Task: estimate the r²SCAN on HSE06 geometries result for the F–vacancy complex (FO–VY) in cubic Y$_{2}$O$_{3}$ (charge -1, spin 1/2, on the Y site with 6 O at a mean 2.28 Å, about C1 symmetry, nucleus: Y with 6 O at 2.21 to 2.37 Å, 2.28 Å from the atom with the most spin) (remark: this charge is never the stable one; the isotropic part lacks core polarization).
Answer: A$_{iso}$(⁸⁹Y) 7.76 MHz and axial component b of the ⁸⁹Y hyperfine tensor (where A∥ = a + 2b) -0.18 MHz